First-principles data

compound & system & theory & remark & result \\
\hline
bare InAs(110) & etch step *InBr + Br2(g) → *InBr-Br + Br (on 1 As), where Br is shared with In (Br2 splitting its Br-Br bond; once the site has reacted with 1 Br2), 1.57 nm² cell & RPBE//r²SCAN+rVV10 & not checked against measurements; other bonds change too; the product isn't quite the equation's & ΔE$_{rxn}$ (separated reactants → product) -1.42 eV \\
Ti(0001) with its terrace covered by 0.8 I per nm² & etch step *Ti + *I → TiI(g) (the Ti is an adatom, and takes I from the terrace), simulation cell with a 1.19 nm² cross-section parallel to the surface & rev-vdW-DF2//r²SCAN+rVV10 & not checked against measurements; its electronic state is in doubt; r2SCAN+rVV10's magnetism here may be an artefact & E$_{rxn}$ to the adsorbed product state -0.10 eV \\
amorphous SiO2 with 4.1 OH per nm² & reaction O-H* + O-In(OH)2* → (O)2In(OH)* + H2O (condensation; following O-H* + InMe3 → O-InMe2* + CH4 and then O-InMe2* + H2O → O-InMe(OH)* + CH4 and then O-InMe(OH)* + H2O → O-In(OH)2* + CH4; the grafted In is bonded to one O and one OH of the surface), 1.45 nm² cell & RPBE//r²SCAN+rVV10 & not checked against measurements; one patch of a glass that a learned potential made & energy of the separated products relative to the initial state 0.80 eV; ΔE$_{r}$ (to separated products, best site found) 0.73 eV; reaction energy to the bound products, pre-desorption 0.07 eV; ΔE for desorption of the volatile product 0.73 eV \\
elementary step H$_{2}$* → 2 H* on the Si-terminated (10-12) surface of TaSi$_{2}$ bearing 5.2 preadsorbed Cl per nm² & 1.53 nm² of surface per periodic cell & RPBE//rev-vdW-DF2 & not checked against measurements & energy change of the surface reaction, each species adsorbed on its own -0.41 eV \\
dissociation of MoBr$_{2}$* into MoBr* and Br* on Si-terminated hexagonal MoSi$_{2}$(10-11) & - & rev-vdW-DF2 & this method puts whole depositions too far uphill; the surface itself rearranges & energy change of the surface reaction, each species adsorbed on its own -0.34 eV \\
hydroxylated hexagonal La$_{2}$O$_{3}$(0001) with a surface OH concentration of 10.0 × 10¹⁴ cm⁻² & reaction O-H* + O-AlEt2* → (O)2AlEt* + C2H6 (later ligand exchange; following O-H* + AlEt3 → O-AlEt2* + C2H6; the grafted Al is bonded to one O and one OH of the surface), cell cross-section 1.20 nm² parallel to the surface & r²SCAN+rVV10 & not checked against measurements; may be largely strain; other bonds change too & E$_{rxn}$ to fully separated products -0.49 eV; reaction energy ΔE before by-product desorption, products adsorbed -0.78 eV; energy cost of desorbing the gaseous product from the surface 0.28 eV \\
hydroxylated (001) surface of anatase TiO$_{2}$, bearing 4.7 terminal OH groups per square nanometre & reaction O-H* + (O)2Ti(NMe2)2* → (O)3Ti(NMe2)* + HNMe2 (later ligand exchange; following O-H* + Ti(NMe2)4 → O-Ti(NMe2)3* + HNMe2 and then O-H* + O-Ti(NMe2)3* → (O)2Ti(NMe2)2* + HNMe2; the grafted Ti is bonded to two O of the surface), cell cross-section 1.28 nm² parallel to the surface & HSE06-D3(BJ)//r²SCAN+rVV10 & not checked against measurements; other bonds change too; the proton has already passed before the step; the starting fragment isn't quite the equation's & E$_{rxn}$ to fully separated products 0.76 eV; reaction energy ΔE before by-product desorption, products adsorbed -0.70 eV; energy cost of desorbing the gaseous product from the surface 1.46 eV \\
amorphous Ta3N5 & reaction Ta-N + NH3 → Ta-NH2 + H-N of one molecule with one Ta-N bond, at one 2.04 Å bond picked as typical, with the attacked Ta bonded to 6 N, and the leaving N to 4 Ta at angles of 99°, 112° and 127° to the bond & rev-vdW-DF2 on r²SCAN+rVV10 geometries & the same calculation in r2SCAN+rVV10 missed its lab check on reaction energies; a learned potential made the glass; other bonds change too; the search is unsure in glasses with a metal; the attacked bond doesn't fully break & reaction energy ΔE referenced to the isolated molecule and the bare glass, negative if favorable 0.98 eV \\
CH$_{3}$N* → CH$_{2}$N* + H* on Co/Si-terminated CoSi$_{2}$(110) & - & RPBE//rev-vdW-DF2 & not checked against measurements & energy change of the surface reaction, each species adsorbed on its own 0.79 eV \\
reaction Mo(N(CH3)2)4(NH)* + H* → Mo(N(CH3)2)3(NH)* + HN(CH3)2* on Mo/N-terminated β-Mo2N(001) & - & r²SCAN+rVV10//rev-vdW-DF2 & this method puts whole depositions too far uphill & energy change of the surface reaction, each species adsorbed on its own -0.86 eV \\
reaction Rh(acac)(cod)* → Rh(CH3C(O)CHC(CH2)O)(cod)* + H* on Rh(211) & acac: acetylacetonate, cod: 1,5-cyclooctadiene & RPBE//rev-vdW-DF2 & this method puts whole depositions too far uphill & energy change of the surface reaction, each species adsorbed on its own -0.32 eV \\
reaction CH$_{3}$NC(CH$_{2}$)NCH$_{2}$* → CH$_{3}$NC(CH$_{2}$)N* + CH$_{2}$* on Al/Cu-terminated η2-CuAl(001) (axes b < c < a) & - & r²SCAN+rVV10//rev-vdW-DF2 & not checked against measurements & energy change of the surface reaction, each species adsorbed on its own -0.74 eV \\
otherwise bare InN(10-10) & reaction SiH4(g) + NH2* → NH(SiH3)* + H2(g) (exchange with a surface group; the molecule's Si atom gives one of its own H atoms to the leaving group, and takes the surface's) at a surface In atom, H adsorbed on a neighbouring N atom, 1.61 nm² slab cell & rev-vdW-DF2//r²SCAN+rVV10 & not checked against measurements; the surface rearranged as it relaxed & ΔE$_{rxn}$ from the separated reactants to the separated products -0.36 eV \\
surface decomposition Al(CH$_{2}$CHCH$_{2}$)* → Al* + CH$_{2}$CHCH$_{2}$* on NiAl(100) terminated by aluminum & - & r²SCAN+rVV10//rev-vdW-DF2 & this method puts whole depositions too far uphill & energy change of the surface reaction, each species adsorbed on its own -0.84 eV \\
the reaction cyclo[CCHCH2CHCCHCH2CH]* → cyclo[CCCH2CHCCHCH2CH]* + H* on Pt(111) & - & RPBE//rev-vdW-DF2 & not checked against measurements & energy change of the surface reaction, each species adsorbed on its own 0.33 eV \\
bare Co(0001) facet & reaction F* + BF2* → BF3 (ligand's removal by a reducing agent's fragment; following BF3 → BF2* + F*; the grafted B is bonded to two Co of the surface), cell cross-section 0.84 nm² parallel to the surface & RPBE//r²SCAN+rVV10 & not checked against measurements & E$_{rxn}$ to fully separated products -1.20 eV; reaction energy ΔE before by-product desorption, products adsorbed -0.51 eV; energy cost of desorbing the gaseous product from the surface -0.69 eV \\
CH$_{2}$OH* → CHOH* + H* on Hf/N-terminated HfN(100) & - & rev-vdW-DF2 & not checked against measurements & energy change of the surface reaction, each species adsorbed on its own 1.10 eV \\
bare bixbyite In$_{2}$O$_{3}$(111) surface & ligand transfer O* + NbCl5 → O-NbCl4* + Cl*, which hands Cl to a top In atom (originally bonded to 5 O), simulation cell with a 1.78 nm² cross-section parallel to the surface & RPBE//r²SCAN+rVV10 & not checked against measurements; a halogen has also taken the site of a surface O & reaction energy from the separated reactants to the product, at the best site found -1.81 eV \\
cubic (zinc-blende) ZnS(110) with one H$_{2}$S per top Zn, 1/3 dissociated as SH + H & etch step *Zn + *SH + HI(g) → *Zn-I + H2S(g) (HI turning SH into H2S), simulation cell with a 1.22 nm² cross-section parallel to the surface & rev-vdW-DF2//r²SCAN+rVV10 & not checked against measurements & ΔE$_{rxn}$ (separated reactants → separated products) -0.62 eV; minimum ΔE$_{rxn}$ over the sites sampled (separated reactants → separated products) -0.63 eV; reaction energy before product desorption, relative to the separated reactants -0.17 eV \\
surface reaction Al(N(CH$_{3}$)$_{2}$)(acac)(ads) → Al(N(CH$_{3}$)$_{2}$)(ads) + acac(ads) on RuAl(110) with Al/Ru termination & acac: acetylacetonate & rev-vdW-DF2 & this method puts whole depositions too far uphill & energy change of the surface reaction, each species adsorbed on its own 0.65 eV \\
unpassivated GaN(10-10) surface & etch step *Ga + *NH2 + HBr(g) → *Ga-Br + NH3(g) (HBr turning NH2 into NH3; once the site has reacted with 2 HBr), computational cell spanning 0.99 nm² in the surface plane & RPBE//r²SCAN+rVV10 & not checked against measurements & ΔE (separated reactants → separated products) 0.36 eV \\
Ti(cyclo[CCHCHCHCH])* dissociation on Si/Ti-terminated Ti$_{5}$Si$_{3}$(0001) (yielding Ti* + cyclo[CCHCHCHCH]*) & - & RPBE//rev-vdW-DF2 & this method puts whole depositions too far uphill; the program warned about an electronic state & energy change of the surface reaction, each species adsorbed on its own 0.55 eV \\
CH$_{2}$CH* + O* -> C$_{2}$H$_{2}$* + OH* on Ir (100) & - & rev-vdW-DF2 & not checked against measurements & energy change of the surface reaction, each species adsorbed on its own -0.79 eV \\
the reaction CCCHCCF* → CCCHCC* + F* on Al/Cu-terminated θ-CuAl2(101) & - & r²SCAN+rVV10//rev-vdW-DF2 & not checked against measurements & energy change of the surface reaction, each species adsorbed on its own -1.88 eV \\
LaF$_{3}$(0001) slab & ligand transfer F* + B(OCH3)3 → OCH3* + BF(OCH3)2, which hands OCH3 to a top La atom (originally bonded to 9 F), simulation cell with a 1.33 nm² cross-section parallel to the surface & r²SCAN+rVV10 & not checked against measurements; other bonds change too & ΔE$_{rxn}$ (separated reactants → separated products) 0.42 eV; desorption energy of the gaseous reaction product 1.18 eV \\
surface reaction MoF$_{5}$* + Si* → MoF$_{4}$* + SiF* on the Si-terminated Mo$_{5}$Si$_{3}$(110) surface & - & r²SCAN+rVV10//rev-vdW-DF2 & this method puts whole depositions too far uphill & energy change of the surface reaction, each species adsorbed on its own -0.56 eV \\
fivefold site on the (100) surface of ScF$_{3}$ & ligand transfer F* + AlCl(CH3)2 → Cl* + AlF(CH3)2, which hands Cl to a top Sc atom (originally bonded to 5 F; already with 1 Cl in place of as many F), simulation cell with a 1.62 nm² cross-section parallel to the surface & RPBE//r²SCAN+rVV10 & not checked against measurements; other bonds change too & ΔE$_{rxn}$ (separated reactants → separated products) 0.48 eV; reaction energy before product desorption, relative to the separated reactants 0.52 eV; desorption energy of the gaseous reaction product -0.04 eV \\
otherwise clean Ge(111)-2×2 with adatoms & reaction I* + H* → HI(g) (recombinative desorption) at an adatom and the nearest rest atom (Ge-I and Ge-H), 1.66 nm² cell & RPBE//r²SCAN+rVV10 & not checked against measurements & E$_{rxn}$ to fully separated products 1.24 eV \\
splitting of adsorbed SiF$_{3}$I into adsorbed SiF$_{3}$ and one iodine adatom on the silicon-terminated (210) face of HfSi (axis lengths b < c < a) & - & optB88-vdW//rev-vdW-DF2 & not checked against measurements & energy change of the surface reaction, each species adsorbed on its own -1.49 eV \\
unpassivated GaAs(110) surface & etch step (*As)2(*AsH)GaF → the surface without it + GaF(g) (GaF leaving; once the site has reacted with 1 HF), computational cell spanning 1.35 nm² in the surface plane & r²SCAN+rVV10 & not checked against measurements; it's only for a move to another site & reaction energy with the products still on the surface, before desorption 1.69 eV \\
the reaction Ti(CH3)Cp2* → Ti(CH3)(Cp)* + (Cp)* on Si-terminated TiSi(210) (axes b < c < a) & - & rev-vdW-DF2 & this method puts whole depositions too far uphill & energy change of the surface reaction, each species adsorbed on its own -0.89 eV \\
GeS$_{2}$ (amorphous) & reaction S-S + NH3 → S-NH2 + H-S of one molecule with one S-S bond, at one 2.05 Å bond picked for a low transition state and for a low product, with the attacked S bonded to 1 S and 1 Ge, and the leaving S to 1 S and 1 Ge at an angle of 104° to the bond & r²SCAN+rVV10 & this method missed its lab check on reaction energies; a learned potential made the glass; other bonds change too & reaction energy ΔE referenced to the isolated molecule and the bare glass, negative if favorable -0.44 eV \\